Simulation summary

## W(c-CCHCHCHCHCH)(C6H6)* → W(C6H6)* + c-CCHCHCHCHCH* on W(110)
harmonic transition-state theory on r²SCAN+rVV10//rev-vdW-DF2 results
remark: the same calculation in rev-vdW-DF2 missed its lab check on barriers; an adsorbate's ring lies on the surface, and has nearly left its metal
decadic logarithm of the forward rate coefficient in s⁻¹ at 200 °C: 0.7
decadic logarithm of the forward rate coefficient in s⁻¹ at 300 °C: 3.0
decadic logarithm of the forward rate coefficient in s⁻¹ at 400 °C: 4.6
common logarithm of the rate constant of the back reaction in s⁻¹ per site, at 300 °C and unit coverages: 4.4

## reaction AlH2(Me-amd)* → AlH(Me-amd)* + H* on Al-terminated NiAl(100), Me-amd: N,N'-dimethylacetamidinate
harmonic transition-state theory on r²SCAN+rVV10//rev-vdW-DF2 results
remark: the same calculation in rev-vdW-DF2 missed its lab check on barriers
decadic logarithm of the forward rate coefficient in s⁻¹ at 200 °C: 6.9
decadic logarithm of the forward rate coefficient in s⁻¹ at 300 °C: 8.1
decadic logarithm of the forward rate coefficient in s⁻¹ at 400 °C: 8.9
common logarithm of the rate constant of the back reaction in s⁻¹ per site, at 300 °C and unit coverages: 9.2
log10 of the reaction probability per gas-surface collision at 300 °C: 0.0